DFT results

Task: estimate the PET-OMAD-S (machine-learned potential) result for LiBaBi (P4/nmm).
Answer: lowest zone-center optical phonon frequency (negative if imaginary) 49.40 cm-1

Task: estimate the GGA-PBEsol result for ZrAu2Ga (Fm-3m, cubic).
Answer: lowest zone-center optical phonon frequency (negative if imaginary) 86.21 cm-1